First-principles data

Within r²SCAN+rVV10, NpCs$_{4}$S$_{4}$ in I$\bar{4}$2m is found to have an E$_{f}$ of -1.5 eV atom⁻¹.
Fe$_{4}$MnTi$_{5}$ in P4/mmm was studied in r2SCAN meta-GGA, where its E$_{f}$ equals -0.2 eV atom⁻¹.
Within r2SCAN meta-GGA, VTaNa$_{2}$Se$_{4}$ in P$\bar{6}$m2 is found to have an E$_{f}$ of -1.1 eV atom⁻¹.
In$_{2}$AuNi in P$\bar{3}$m1 was studied in r2SCAN meta-GGA, where its E$_{f}$ equals -0.2 eV atom⁻¹.
Within r2SCAN meta-GGA, SrNi3Si2 in P63/mmc is found to have an E$_{f}$ of -0.6 eV atom⁻¹.
Within r2SCAN meta-GGA, Ir$_{2}$TiHfLa in I$\bar{4}$m2 is found to have an E$_{f}$ of -0.9 eV atom⁻¹.
Within r2SCAN meta-GGA, Cu$_{3}$Mg$_{2}$Si in R$\bar{3}$m is found to have an E$_{f}$ of -0.2 eV atom⁻¹.
Within r2SCAN meta-GGA, ZnAg$_{2}$CaF$_{8}$ in P$\bar{1}$ is found to have an E$_{f}$ of -2.3 eV atom⁻¹.
Within r2SCAN meta-GGA, Cs3WH8 in I-42m is found to have an E$_{f}$ of -0.3 eV atom⁻¹.
Within r2SCAN meta-GGA, Au5As in Amm2 is found to have an E$_{f}$ of 0.1 eV atom⁻¹.
Al$_{2}$CuRu in P4/mmm was studied in r2SCAN meta-GGA, where its E$_{f}$ equals -0.6 eV atom⁻¹.
Within r2SCAN meta-GGA, SnCo$_{5}$Mg$_{2}$B$_{2}$ in P4/mbm is found to have an E$_{f}$ of -0.1 eV atom⁻¹.
Within r2SCAN meta-GGA, GaCu in P6/mmm is found to have an E$_{f}$ of -0.1 eV atom⁻¹.
Hf3TaSb in C2/m was studied in r2SCAN meta-GGA, where its E$_{f}$ equals -0.3 eV atom⁻¹.
Rh$_{2}$Ni$_{2}$AsP in P4mm was studied in r2SCAN meta-GGA, where its E$_{f}$ equals -0.6 eV atom⁻¹.
Within r2SCAN meta-GGA, SnMg$_{4}$Ge in P4/mmm is found to have an E$_{f}$ of -0.3 eV atom⁻¹.
SnNi$_{3}$S$_{4}$ in C2 was studied in r2SCAN meta-GGA, where its E$_{f}$ equals -0.4 eV atom⁻¹.
Within r2SCAN meta-GGA, Ti6PdAu in Pm-3 is found to have an E$_{f}$ of -0.4 eV atom⁻¹.
Within r²SCAN+rVV10, ErAcPdSe3 in P21/m is found to have an E$_{f}$ of -1.9 eV atom⁻¹.
TaCr$_{3}$S$_{8}$ in R$\bar{3}$m was studied in r2SCAN meta-GGA, where its E$_{f}$ equals -0.9 eV atom⁻¹.
TaTe$_{3}$ in P2$_{1}$/m was studied in r²SCAN+rVV10, where its E$_{f}$ equals -0.3 eV atom⁻¹.
Within r2SCAN meta-GGA, Sc$_{4}$BaO$_{6}$ in Cmcm is found to have an E$_{f}$ of -3.4 eV atom⁻¹.
Within r2SCAN meta-GGA, GaIr$_{5}$Nb$_{4}$ in Pmmm is found to have an E$_{f}$ of -0.6 eV atom⁻¹.
Within r²SCAN+rVV10, CuCsS in Cmcm is found to have an E$_{f}$ of -0.9 eV atom⁻¹.